DFT results

CCSD(T)//ωB97X-D3(BJ) predicts that the gas-phase dissociative electron attachment e⁻ + IMe → C4H5N2⁻ (SMILES C[N+]1=[C-][N]C=C1) + CH3 (parent molecule: 1,3-dimethylimidazol-2-ylidene) (remark: not checked against measurements) has a thermochemical threshold energy at 0 K of 1.44 eV. ωB97M-V//ωB97X-D3(BJ) gives the gas-phase dissociative ionization e⁻ + Te(tBu) → Te + tBu⁺ + 2 e⁻ (remark: not checked against measurements) a thermochemical threshold energy at 0 K of 8.60 eV. CCSD(T)//ωB97X-D3(BJ) gives the gas-phase dissociative electron attachment e⁻ + HfEtCl3 → HfEtCl2⁻ + Cl (remark: not checked against measurements) a thermochemical threshold energy at 0 K of 4.23 eV. PBE0-D3(BJ)//ωB97X-D3(BJ) gives the gas-phase dissociative electron attachment e⁻ + Al(SiMe3)Cl → AlCl⁻ + SiMe3 (remark: not checked against measurements) a thermochemical threshold energy at 0 K of 0.94 eV. CCSD(T)//ωB97X-D3(BJ) gives the gas-phase dissociative ionization e⁻ + IrI(CO)3 → Ir(CO)3 + I⁺ + 2 e⁻ (remark: not checked against measurements; includes a large, rough spin-orbit shift) a thermochemical threshold energy at 0 K of 13.27 eV. r2SCAN-D4//ωB97X-D3(BJ) gives dissociative ionization of gaseous RuHF into RuH + F⁺ + 2 e⁻ by electron impact (remark: not checked against measurements; a ground state's spin is unsure) a thermochemical threshold energy at 0 K of 22.06 eV. ωB97M-V//ωB97X-D3(BJ) predicts that the electron-attachment-induced fragmentation of vapor-phase C2F5COF into CF3CF2CO⁻ and neutral F (parent molecule: pentafluoropropionyl fluoride) (remark: not checked against measurements) has a thermochemical threshold energy at 0 K of 3.29 eV. B2GP-PLYP-D3(BJ)//ωB97X-D3(BJ) predicts that neutral loss of OH on electron ionization of gaseous La(OH)3 (products: La(OH)2⁺ + OH + 2 e⁻) (remark: not checked against measurements) has a thermochemical threshold energy at 0 K of 10.15 eV.